First-principles data

| crystal | space group | theory | remark | result |
|---|---|---|---|---|
| orthorhombic RbBa$_2$TaO$_5$ | Immm, orthorhombic | DFT-r2SCAN | doubtful | hole mass (harmonic mean over directions) 3.475 m_e |
| MgCd5S4Te2 | Cm | DFT-PBEsol | doubtful | hole mass (harmonic mean over directions) 0.653 m_e |
| monoclinic LaYTe$_2$F$_2$ | P2/m, monoclinic | DFT-r2SCAN | - | hole mass (harmonic mean over directions) 0.421 m_e; highest zone-centre vibration of the computed cell 418.2 cm⁻¹ |
| tetragonal NaLi$_2$F$_3$ | I4/mmm, tetragonal | DFT-r2SCAN | - | hole mass (harmonic mean over directions) 1.949 m_e |
| tetragonal RbLiMgS$_2$ | I$\bar{4}$m2, tetragonal | DFT-r2SCAN | - | hole mass (harmonic mean over directions) 1.331 m_e |
| cubic MgZrIrIn | F$\bar{4}$3m, cubic | HLE17 | - | hole mass (harmonic mean over directions) 0.610 m_e |
| PbSnSSe | R3m | GLLB-SC | doubtful: the gap is so narrow that the bands may be inverted | hole mass (harmonic mean over directions) 0.084 m_e |
| rhombohedral Pb$_3$SnSTe$_3$ | R3m, rhombohedral | optB86b-vdW | - | hole mass (harmonic mean over directions) 0.125 m_e |